Simulation summary

amorphous InGaZnO$_{4}$ quenched at 270 K/ps, Zn atom (bonded to 4 O; 2.44 Å from the defect) at interstitial H (charge +1; as a hydroxyl; nearest metals Zn at 2.4 Å, Zn at 2.6 Å, In at 2.7 Å, Ga at 3.0 Å and In at 3.0 Å) by LAK on r2SCAN geometries (remark: such values missed their lab check; a learned potential made the glass; includes a lasting rearrangement of the glass) => ⁶⁷Zn C_Q 19.9 MHz